Relaxed structures from a DFT study of C on Si's site near the interface of SiO2 on 4H-SiC(1-100)

They can include metastable forms and reference structures, such as a clean host or a free molecule. Learned potentials proposed many of the starting structures, and made any amorphous part.

A periodic cell (C81H4O69Si111, charge -2), relaxed in r2SCAN:
265
Lattice="12.3112 0 0 0 10.0772 0 -0.1149 0.7693 25.09" pbc="T T T"
Si 7.561 5.173 0.187
C 7.769 7.072 0.233
H 3.099 10.018 0.177
Si 1.647 5.299 0.263
C 1.537 7.191 0.263
Si 10.795 5.152 0.358
C 4.646 6.989 0.359
C 10.77 7.045 0.377
C 4.645 5.489 0.989
Si 0.049 2.674 1.141
Si 6.091 2.726 1.091
Si 3.127 2.859 1.054
C 5.999 4.622 1.057
C 9.159 4.559 1.125
Si 6.184 7.769 1.131
Si 9.208 2.719 1.216
C 0.082 4.556 1.15
C 3.226 4.748 1.175
Si 0.013 7.764 1.178
Si 3.102 7.75 1.179
Si 9.236 7.761 1.205
C 3.096 9.627 1.204
C 6.206 9.648 1.211
C 9.227 9.664 1.191
C 12.281 9.651 1.196
Si 1.556 0.224 2.028
Si 4.63 0.223 2.031
C 1.599 2.127 2.008
C 4.588 2.112 2.013
Si 7.697 0.217 2.1
Si 10.765 0.206 2.088
C 7.652 2.12 2.054
C 10.785 2.103 2.059
Si 6.024 5.271 2.819
Si 0.025 5.213 2.931
Si 9.182 5.223 2.916
Si 3.134 5.284 2.932
C 0.004 7.117 2.947
C 6.192 7.149 2.919
C 9.235 7.124 2.961
C 3.076 7.164 2.969
Si 1.557 2.738 3.795
Si 4.601 2.728 3.796
Si 10.774 2.727 3.82
Si 7.669 2.751 3.814
C 1.551 4.62 3.846
C 7.651 4.625 3.812
C 10.76 4.612 3.804
Si 10.777 7.746 3.83
Si 1.538 7.767 3.83
Si 4.634 7.774 3.798
Si 7.699 7.757 3.83
C 1.531 9.659 3.823
C 4.625 9.663 3.826
C 4.604 4.597 3.858
C 7.708 9.65 3.865
C 10.769 9.639 3.855
Si 0.001 0.208 4.712
Si 3.075 0.205 4.699
Si 6.157 0.21 4.71
Si 9.237 0.209 4.73
C 0.004 2.103 4.704
C 3.07 2.094 4.706
C 6.144 2.097 4.698
C 9.229 2.104 4.712
Si 1.531 5.24 5.606
Si 4.614 5.236 5.593
Si 7.681 5.239 5.573
Si 10.762 5.237 5.583
C 1.53 7.139 5.623
C 4.621 7.137 5.597
C 7.697 7.137 5.613
C 10.77 7.132 5.615
Si -0.011 2.725 6.472
Si 3.065 2.723 6.465
Si 6.148 2.723 6.453
Si 9.232 2.726 6.48
C -0.021 4.613 6.504
C 3.071 4.612 6.513
C 6.147 4.609 6.484
C 9.23 4.613 6.49
Si -0.01 7.757 6.502
Si 3.08 7.755 6.485
Si 6.157 7.758 6.479
Si 9.232 7.758 6.492
C -0.007 9.647 6.501
C 3.068 9.645 6.49
C 6.155 9.648 6.492
C 9.24 9.649 6.511
C 4.611 2.093 7.335
C 1.518 2.094 7.364
C 7.689 2.095 7.36
C 10.773 2.104 7.399
Si 1.528 10.277 7.372
Si 4.611 10.274 7.354
Si 7.695 10.279 7.369
Si 10.774 10.283 7.392
Si 6.144 5.236 8.238
Si -0.033 5.238 8.28
Si 3.069 5.234 8.284
Si 9.228 5.24 8.26
C -0.021 7.132 8.298
C 3.077 7.13 8.284
C 6.163 7.129 8.259
C 9.231 7.135 8.279
Si 1.504 2.71 9.126
Si 4.611 2.716 9.08
Si 7.683 2.72 9.121
C 7.676 4.607 9.112
Si 4.638 7.742 9.147
C 4.613 9.627 9.132
Si 10.768 2.726 9.182
C 1.504 4.599 9.161
C 4.625 4.605 9.181
C 10.744 4.617 9.223
Si 1.53 7.754 9.157
Si 7.693 7.759 9.154
Si 10.748 7.76 9.186
C 1.518 9.641 9.163
C 7.698 9.645 9.152
C 10.774 9.65 9.181
C 3.07 2.058 9.922
C 6.127 2.08 9.968
C 9.214 2.091 10.031
Si 3.076 10.237 10.011
Si 6.145 10.273 9.997
Si 9.232 10.284 10.046
C 0.001 2.108 10.114
Si -0.007 10.282 10.083
Si 1.495 5.243 10.921
Si 7.662 5.242 10.853
C 1.531 7.135 10.943
C 4.675 7.121 10.941
C 7.694 7.141 10.945
Si 4.659 5.227 10.987
Si 10.73 5.266 11.023
C 10.725 7.159 11.003
Si 3.048 2.707 11.615
Si 6.081 2.682 11.717
Si 9.222 2.693 11.801
C 3.043 4.594 11.757
C 9.132 4.57 11.793
Si 3.121 7.703 11.784
Si -0.017 7.771 11.815
Si 6.185 7.806 11.834
C 3.085 9.575 11.805
C 6.15 9.681 11.771
C 9.23 9.7 11.839
Si -0.005 2.761 11.927
C 6.219 4.555 11.871
C -0.035 4.656 11.936
Si 9.188 7.823 11.877
C -0.008 9.633 11.885
C 1.62 2.055 12.65
C 4.527 2.096 12.602
C 7.616 2.119 12.64
C 10.747 2.09 12.725
Si 1.575 10.229 12.691
Si 4.603 10.282 12.659
Si 7.66 10.33 12.678
Si 10.768 10.292 12.785
O 8.703 4.944 13.171
O 3.287 6.929 13.242
O -0.06 7.113 13.32
Si 7.158 4.447 13.536
Si 2.99 5.338 13.461
O 6.391 7.491 13.465
O 8.984 7.563 13.512
Si 0.083 5.512 13.618
H 10.681 2.477 13.751
O 7.319 2.833 13.897
O 2.124 2.526 13.954
Si 3.768 2.775 14.134
H 4.639 9.827 14.066
O 1.562 5.25 14.207
O 1.709 9.73 14.229
O 7.62 9.716 14.196
O 4.002 4.404 14.341
Si 7.663 8.085 14.338
O 10.801 9.797 14.349
O 11.361 5.099 14.789
O 6.638 5.103 14.886
O 4.183 2.07 15.502
O 2.77 7.744 15.735
Si 1.734 8.997 15.667
O 7.65 7.787 15.927
O 0.214 8.488 15.944
Si 11.169 9.385 15.876
Si 11.283 4.664 16.346
O 10.986 3.072 16.398
Si 6.059 5.16 16.393
O 5.04 6.421 16.432
O 9.939 8.668 16.61
O 11.531 0.606 16.739
Si 3.955 7.53 16.837
O 2.238 10.091 16.765
Si 4.133 2.831 16.934
O 5.41 3.797 16.975
O 2.866 3.822 17.081
O 0.385 4.921 17.124
O 10.044 5.4 17.059
O 4.588 9.031 17.098
Si 8.49 8.325 17.25
O 7.346 5.275 17.311
Si 11.624 2.015 17.449
Si 3.543 10.137 17.747
O 0.839 2.43 17.778
Si 1.46 3.93 17.863
O 4.118 1.566 17.951
Si 8.748 5.499 18.031
O 7.728 9.598 17.951
O 3.217 7.093 18.209
O 8.673 7.115 18.346
O 10.851 2.053 18.853
O 8.837 4.313 19.148
O 3.143 9.566 19.204
O 1.748 4.385 19.37
Si 7.946 10.155 19.506
Si 3.283 7.98 19.577
O 9.519 9.734 19.624
O 7.789 1.742 19.756
O 4.765 7.745 20.148
Si 8.465 3.198 20.319
O 2.007 7.578 20.441
O 11.628 8.108 20.373
Si 11.16 2.1 20.454
O 6.943 9.263 20.459
O 0.031 3.093 20.82
Si 10.614 9.331 20.75
Si 1.105 4.299 20.874
O 11.492 10.68 20.98
O 9.793 2.68 21.082
O 0.314 5.716 21.09
O 6.942 6.615 21.139
Si 0.561 7.313 21.11
Si 6.071 7.981 21.069
O 7.734 4.142 21.438
O 2.195 3.907 21.961
O 9.625 8.978 21.965
Si 7.751 5.623 22.157
O 9.198 6.423 22.328
O 0.611 7.928 22.585
O 5.528 8.185 22.554
O 4.205 5.343 23.071
Si 9.342 7.871 23.083
O 2.998 8.836 23.165
Si 2.907 4.553 23.322
O 7.312 5.474 23.708
Si 4.524 8.654 23.71
Si 1.457 8.763 23.671
O 0.825 10.292 23.692
O 5.035 10.245 23.848
O 7.674 0.878 23.88
O 10.533 0.867 23.899
O 1.603 5.478 23.855
O 7.985 8.248 23.924
H 10.717 5.504 24.036
O 10.635 8.111 24.04
O 2.969 3.338 24.528
Si 6.184 1.037 24.586
Si 12.034 1.038 24.562
Si 9.1 1.205 24.608
O 5.942 2.646 24.748
O -0.05 2.657 24.758
O 9.111 2.829 24.809

A periodic cell (C81H4O69Si111, charge -2), relaxed in r2SCAN:
265
Lattice="12.3112 0 0 0 10.0772 0 -0.1149 0.7693 25.09" pbc="T T T"
C 4.594 7.406 0.136
Si 7.479 5.174 0.182
C 7.728 7.071 0.201
C 1.506 7.205 0.23
H 3.039 10.048 0.222
Si 1.577 5.316 0.308
C 4.455 4.293 0.408
Si 10.738 5.14 0.35
C 10.737 7.034 0.371
C 5.916 4.526 1.044
Si 6.096 7.784 1.009
Si 6.028 2.679 1.15
Si 3.156 2.784 1.095
C 9.096 4.55 1.115
Si 3.119 7.773 1.092
Si 0.015 2.66 1.162
Si 9.165 2.707 1.228
C 0.019 4.549 1.152
C 3.106 4.64 1.188
Si 9.192 7.751 1.182
Si 12.294 7.761 1.163
C 3.018 9.646 1.245
C 9.191 9.65 1.183
C 12.229 9.64 1.196
C 6.182 9.677 1.167
Si 1.493 0.217 2.048
Si 4.593 0.173 2.041
C 1.538 2.086 2.036
Si 7.661 0.203 2.084
Si 10.721 0.194 2.087
C 4.565 2.03 2.089
C 7.635 2.083 2.076
C 10.743 2.094 2.067
Si 6.064 5.219 2.831
C 6.131 7.12 2.847
Si 3.064 5.249 2.917
Si 9.156 5.21 2.893
Si 12.294 5.202 2.922
C 3.061 7.137 2.917
C 9.198 7.108 2.943
C 12.285 7.104 2.935
Si 1.517 2.705 3.789
Si 4.569 2.694 3.811
Si 7.642 2.707 3.814
Si 10.74 2.706 3.821
C 1.515 4.597 3.828
C 4.578 4.591 3.822
C 7.62 4.595 3.785
C 10.722 4.596 3.8
Si 1.524 7.745 3.801
Si 4.599 7.741 3.775
Si 7.644 7.732 3.788
Si 10.744 7.732 3.815
C 1.492 9.631 3.834
C 4.595 9.618 3.832
C 7.665 9.621 3.849
C 10.732 9.623 3.853
Si 3.044 0.179 4.692
Si 6.121 0.182 4.704
Si 9.197 0.183 4.721
Si 12.277 0.186 4.713
C 3.035 2.076 4.715
C 6.117 2.076 4.71
C 9.197 2.082 4.72
C 12.278 2.084 4.712
Si 1.505 5.223 5.593
Si 4.582 5.222 5.577
Si 7.644 5.223 5.561
Si 10.731 5.224 5.573
C 1.507 7.118 5.607
C 4.593 7.115 5.585
C 7.66 7.116 5.586
C 10.741 7.116 5.604
Si 3.033 2.703 6.466
Si 6.123 2.702 6.457
Si 9.203 2.705 6.48
Si 12.271 2.706 6.472
C 3.044 4.592 6.501
C 6.116 4.589 6.472
C 9.196 4.595 6.475
C 12.262 4.596 6.492
Si 3.054 7.737 6.473
Si 6.128 7.74 6.465
Si 9.2 7.741 6.474
Si 12.277 7.741 6.487
C 3.041 9.627 6.488
C 6.129 9.628 6.491
C 9.207 9.631 6.506
C 12.273 9.629 6.502
C 4.583 2.076 7.335
Si 4.584 10.257 7.349
C 1.487 2.078 7.367
C 7.662 2.078 7.364
C 10.744 2.088 7.401
Si 1.5 10.26 7.369
Si 7.667 10.261 7.367
Si 10.745 10.265 7.389
Si 6.118 5.223 8.227
Si 9.202 5.227 8.249
Si 3.047 5.221 8.274
Si 12.257 5.224 8.268
C 3.055 7.116 8.277
C 6.141 7.115 8.251
C 9.206 7.121 8.268
C 12.268 7.118 8.289
Si 1.48 2.697 9.125
Si 4.588 2.703 9.077
Si 7.66 2.706 9.12
C 7.652 4.594 9.102
Si 1.508 7.741 9.15
Si 4.617 7.73 9.138
Si 7.671 7.747 9.148
C 4.592 9.615 9.129
Si 10.746 2.713 9.181
C 1.482 4.587 9.155
C 4.603 4.592 9.172
C 10.722 4.605 9.211
Si 10.726 7.747 9.177
C 1.495 9.628 9.162
C 7.677 9.632 9.153
C 10.751 9.637 9.181
C 3.047 2.047 9.921
C 6.105 2.07 9.967
C 9.192 2.079 10.03
Si 3.055 10.226 10.005
Si 6.124 10.262 9.994
Si 9.213 10.273 10.047
C -0.021 2.098 10.117
Si -0.029 10.27 10.083
Si 7.645 5.234 10.842
Si 1.478 5.235 10.915
C 1.513 7.126 10.939
C 4.661 7.113 10.936
C 7.678 7.133 10.944
Si 4.644 5.219 10.976
Si 10.714 5.257 11.013
C 10.708 7.15 10.998
Si 3.031 2.699 11.612
Si 6.064 2.677 11.713
C 3.029 4.588 11.749
Si 9.206 2.686 11.795
C 9.118 4.562 11.778
Si 3.106 7.697 11.775
Si -0.035 7.762 11.813
Si 6.171 7.801 11.834
C 3.07 9.569 11.798
C 6.134 9.676 11.77
C 9.218 9.694 11.847
Si -0.021 2.754 11.927
C -0.051 4.649 11.935
C 6.204 4.55 11.862
Si 9.173 7.816 11.877
C -0.024 9.625 11.89
C 4.511 2.091 12.598
C 7.599 2.118 12.637
C 1.607 2.05 12.654
C 10.73 2.089 12.724
Si 1.565 10.222 12.687
Si 4.587 10.276 12.654
Si 7.645 10.329 12.676
Si 10.759 10.293 12.797
O 8.697 4.944 13.155
O 3.277 6.929 13.236
O 12.231 7.103 13.322
Si 2.987 5.336 13.449
Si 7.151 4.45 13.521
O 6.382 7.499 13.47
O 8.975 7.565 13.517
Si 0.078 5.505 13.619
H 10.662 2.481 13.749
O 7.306 2.838 13.893
O 2.118 2.52 13.959
Si 3.761 2.777 14.128
H 4.619 9.823 14.062
O 1.562 5.249 14.199
O 1.722 9.72 14.223
O 7.608 9.725 14.197
O 4 4.406 14.33
Si 7.656 8.094 14.342
O 10.829 9.84 14.379
O 11.396 5.085 14.823
O 6.647 5.128 14.866
O 4.198 2.09 15.499
O 2.806 7.75 15.742
Si 1.771 9.007 15.666
O 7.657 7.82 15.938
Si 11.197 9.421 15.906
O 0.246 8.528 15.972
Si 11.352 4.688 16.392
Si 6.122 5.171 16.39
O 11.034 3.102 16.486
O 5.087 6.421 16.467
O 9.967 8.673 16.605
O 2.293 10.112 16.744
O 11.524 0.623 16.822
Si 3.995 7.537 16.841
Si 4.203 2.852 16.928
O 5.499 3.792 16.963
O 2.97 3.881 17.113
O 10.14 5.47 17.1
O 4.632 9.039 17.095
O 0.464 4.936 17.166
Si 8.515 8.361 17.249
O 7.44 5.274 17.269
Si 11.722 2.04 17.5
O 0.966 2.428 17.712
Si 3.593 10.159 17.728
O 4.181 1.582 17.94
Si 1.551 3.935 17.873
Si 8.813 5.541 18.03
O 7.799 9.658 17.958
O 3.248 7.118 18.217
O 8.683 7.152 18.35
O 11.082 2.164 18.966
O 8.917 4.367 19.155
O 3.175 9.604 19.189
O 1.833 4.323 19.409
Si 8.045 10.21 19.51
Si 3.342 8.024 19.571
O 9.622 9.796 19.611
O 7.926 1.797 19.783
O 4.84 7.796 20.104
Si 8.579 3.262 20.339
O 11.712 8.158 20.347
O 2.094 7.603 20.469
O 7.031 9.325 20.455
Si 11.315 2.175 20.578
Si 10.687 9.37 20.759
Si 1.261 4.346 20.934
O 11.546 0.645 21.061
O 9.933 2.819 21.116
O 0.245 3.084 21.06
O 0.42 5.737 21.08
Si 0.626 7.35 21.1
Si 6.1 8.098 21.087
O 6.911 6.691 21.232
O 7.774 4.194 21.42
O 9.669 8.964 21.93
O 2.514 4.17 21.973
Si 7.767 5.662 22.172
O 9.217 6.427 22.331
O 5.456 8.42 22.499
O 0.622 7.93 22.581
Si 9.352 7.888 23.073
O 2.928 9.045 23.06
Si 2.792 4.449 23.572
Si 4.46 9.003 23.65
O 7.265 5.465 23.697
Si 1.434 8.825 23.654
O 0.749 10.323 23.679
O 4.985 10.589 23.651
O 7.651 0.903 23.857
O 10.485 0.869 23.888
O 1.541 5.455 23.888
O 7.972 8.235 23.882
H 10.674 5.49 24.03
O 10.634 8.117 24.036
O 4.179 5.22 24.058
Si 11.974 1.047 24.575
Si 6.163 1.131 24.553
Si 9.063 1.208 24.61
O 2.712 3.152 24.573
O 5.971 2.734 24.756
O 12.186 2.666 24.768
O 9.079 2.83 24.817

A periodic cell (C81H4O69Si111, charge -1, net moment 1 μB), relaxed in r2SCAN:
265
Lattice="12.3112 0 0 0 10.0772 0 -0.1149 0.7693 25.09" pbc="T T T"
Si 7.563 5.192 0.187
C 7.77 7.083 0.23
H 3.099 10.014 0.172
Si 10.791 5.156 0.349
Si 1.625 5.314 0.259
C 4.635 6.982 0.316
C 1.527 7.197 0.255
C 10.764 7.048 0.374
C 4.615 5.426 0.69
Si 0.043 2.674 1.135
Si 6.073 2.728 1.1
Si 3.123 2.852 1.058
C 9.152 4.562 1.124
C 5.958 4.671 1.074
Si 6.181 7.756 1.118
Si 9.206 2.719 1.213
C 0.077 4.559 1.15
C 3.251 4.775 1.159
Si 3.089 7.745 1.166
Si 0.005 7.771 1.176
Si 9.235 7.769 1.205
C 3.096 9.621 1.198
C 6.195 9.64 1.204
C 9.222 9.67 1.187
C 12.276 9.656 1.191
Si 1.552 0.222 2.023
Si 4.625 0.216 2.032
C 1.597 2.129 2.005
C 4.581 2.112 2.015
C 7.642 2.125 2.05
Si 7.689 0.213 2.094
Si 10.761 0.208 2.086
C 10.781 2.106 2.056
Si 0.019 5.216 2.926
Si 6.13 5.237 2.908
Si 9.204 5.227 2.911
C 0.003 7.119 2.944
C 6.184 7.129 2.913
Si 3.1 5.276 2.955
C 9.233 7.125 2.959
C 3.078 7.159 2.96
Si 1.554 2.726 3.795
Si 4.6 2.726 3.798
Si 7.676 2.727 3.819
Si 10.775 2.723 3.818
C 1.55 4.613 3.836
C 4.616 4.614 3.841
C 7.678 4.61 3.819
C 10.764 4.61 3.804
Si 10.778 7.749 3.833
Si 1.537 7.769 3.83
Si 4.63 7.772 3.805
Si 7.697 7.757 3.83
C 1.532 9.66 3.818
C 4.623 9.66 3.822
C 7.702 9.648 3.858
C 10.768 9.64 3.851
Si 0 0.205 4.714
Si 3.075 0.203 4.701
Si 6.154 0.206 4.713
Si 9.237 0.202 4.732
C 0.004 2.102 4.702
C 3.072 2.097 4.705
C 6.143 2.098 4.698
C 9.231 2.098 4.711
Si 1.533 5.242 5.61
Si 4.613 5.241 5.6
Si 7.687 5.241 5.593
Si 10.765 5.24 5.586
C 1.532 7.138 5.617
C 4.621 7.139 5.595
C 7.696 7.135 5.609
C 10.771 7.132 5.613
Si -0.009 2.722 6.475
Si 3.065 2.72 6.471
Si 6.149 2.719 6.461
Si 9.234 2.721 6.485
C -0.018 4.611 6.497
C 3.073 4.611 6.507
C 6.147 4.607 6.48
C 9.233 4.61 6.487
Si -0.009 7.758 6.504
Si 3.079 7.757 6.49
Si 6.157 7.76 6.484
Si 9.234 7.759 6.496
C -0.007 9.647 6.498
C 3.068 9.646 6.487
C 6.155 9.647 6.49
C 9.239 9.648 6.508
C 4.611 2.092 7.334
C 1.518 2.094 7.362
C 7.689 2.094 7.359
C 10.774 2.103 7.396
Si 1.528 10.276 7.377
Si 4.61 10.273 7.358
Si 7.695 10.277 7.374
Si 10.775 10.281 7.395
Si 6.143 5.236 8.243
Si -0.03 5.238 8.281
Si 3.071 5.234 8.288
Si 9.23 5.24 8.265
C -0.02 7.131 8.294
C 3.078 7.129 8.281
C 6.163 7.129 8.257
C 9.231 7.134 8.276
Si 1.505 2.709 9.13
Si 4.612 2.715 9.085
Si 7.684 2.718 9.126
C 7.677 4.606 9.108
Si 4.638 7.742 9.15
C 4.613 9.627 9.13
Si 10.77 2.724 9.186
C 1.505 4.599 9.158
C 4.625 4.604 9.178
C 10.746 4.616 9.217
Si 1.53 7.754 9.16
Si 7.694 7.758 9.157
Si 10.749 7.76 9.189
C 1.518 9.641 9.162
C 7.698 9.644 9.15
C 10.775 9.649 9.18
C 3.07 2.057 9.921
C 6.128 2.08 9.967
C 9.215 2.09 10.029
Si 3.076 10.236 10.015
Si 6.146 10.273 10
Si 9.233 10.283 10.049
C 0.001 2.108 10.113
Si -0.007 10.281 10.087
Si 1.495 5.243 10.924
Si 7.662 5.242 10.855
C 1.531 7.134 10.941
C 4.676 7.12 10.939
C 7.694 7.14 10.943
Si 4.66 5.226 10.991
Si 10.731 5.265 11.025
C 10.726 7.159 11
Si 3.049 2.706 11.619
Si 6.081 2.681 11.721
Si 9.223 2.692 11.803
C 3.044 4.594 11.756
C 9.133 4.569 11.79
Si 3.122 7.703 11.786
Si -0.017 7.771 11.816
Si 6.186 7.806 11.835
C 3.085 9.575 11.805
C 6.15 9.681 11.77
C 9.231 9.699 11.839
Si -0.004 2.76 11.931
C 6.219 4.555 11.868
C -0.035 4.656 11.935
Si 9.188 7.823 11.879
C -0.008 9.633 11.885
C 4.527 2.095 12.602
C 7.617 2.118 12.639
C 1.621 2.054 12.651
C 10.748 2.09 12.725
Si 1.576 10.227 12.695
Si 4.604 10.281 12.661
Si 7.661 10.329 12.681
Si 10.769 10.292 12.79
O 8.704 4.945 13.165
O 3.288 6.928 13.241
O -0.062 7.112 13.319
Si 7.16 4.448 13.537
Si 2.991 5.337 13.464
O 6.391 7.49 13.463
O 8.983 7.562 13.511
Si 0.081 5.512 13.622
H 10.681 2.477 13.751
O 7.32 2.834 13.895
O 2.126 2.526 13.953
Si 3.769 2.774 14.137
H 4.64 9.823 14.066
O 1.561 5.249 14.206
O 1.712 9.725 14.229
O 7.619 9.714 14.195
O 4.004 4.402 14.339
Si 7.662 8.083 14.34
O 10.803 9.8 14.353
O 11.359 5.097 14.79
O 6.638 5.105 14.882
O 4.186 2.067 15.502
O 2.771 7.739 15.737
Si 1.736 8.993 15.67
O 7.646 7.786 15.928
O 0.214 8.49 15.946
Si 11.168 9.385 15.882
Si 11.286 4.664 16.35
O 10.987 3.072 16.404
Si 6.065 5.156 16.393
O 5.044 6.415 16.436
O 9.936 8.663 16.608
O 11.521 0.602 16.755
Si 3.957 7.525 16.837
O 2.242 10.088 16.766
Si 4.142 2.827 16.935
O 5.42 3.791 16.974
O 2.877 3.822 17.082
O 0.394 4.919 17.119
O 10.055 5.401 17.074
O 4.591 9.025 17.101
Si 8.487 8.325 17.249
O 7.357 5.269 17.305
Si 11.629 2.015 17.453
Si 3.547 10.134 17.745
O 0.848 2.426 17.771
Si 1.466 3.926 17.855
O 4.125 1.562 17.952
Si 8.751 5.501 18.034
O 7.728 9.601 17.952
O 3.22 7.088 18.213
O 8.667 7.116 18.349
O 10.871 2.069 18.868
O 8.833 4.324 19.164
O 3.147 9.565 19.206
O 1.746 4.378 19.367
Si 7.95 10.159 19.501
Si 3.285 7.979 19.574
O 9.524 9.74 19.621
O 7.798 1.743 19.767
O 4.763 7.74 20.159
Si 8.473 3.201 20.326
O 2.014 7.577 20.45
O 11.63 8.11 20.37
Si 11.173 2.106 20.467
O 6.951 9.262 20.46
Si 10.616 9.333 20.744
O 0.056 3.08 20.86
Si 1.114 4.301 20.869
O 11.49 10.681 20.993
O 9.805 2.693 21.092
O 0.317 5.713 21.092
Si 0.561 7.311 21.1
Si 6.076 7.986 21.064
O 6.936 6.614 21.164
O 7.734 4.135 21.458
O 2.236 3.946 21.949
O 9.624 8.97 21.957
Si 7.745 5.614 22.169
O 9.189 6.412 22.36
O 0.606 7.918 22.584
O 5.532 8.205 22.554
Si 9.339 7.874 23.08
O 4.204 5.366 23.181
O 2.987 8.85 23.16
Si 2.897 4.557 23.336
O 7.291 5.464 23.727
Si 4.515 8.689 23.683
Si 1.443 8.769 23.657
O 0.817 10.297 23.686
O 5.017 10.273 23.845
O 7.662 0.888 23.879
O 10.525 0.872 23.895
O 1.584 5.465 23.867
O 7.981 8.259 23.927
H 10.717 5.501 24.031
O 10.631 8.118 24.041
O 2.95 3.337 24.538
Si 6.176 1.05 24.582
Si 12.026 1.043 24.554
Si 9.094 1.211 24.6
O -0.055 2.662 24.754
O 5.938 2.663 24.756
O 9.103 2.835 24.806
